## Ge2SnSiO8 (space group Pmmm, #47), uniaxial strain ∥ [001]: -1%
PBEsol results
mean electron effective mass: 0.25 m_e

## guanajuatite (dibismuth triselenide), strained +0.75% in shear between [010] and [001]
PBEsol results
mean electron effective mass: 0.19 m_e
experiment: unstrained Bi2Se3 (R-3m): electron mass 0.16 m_e (density-of-states, from transport, extrapolated to band edge)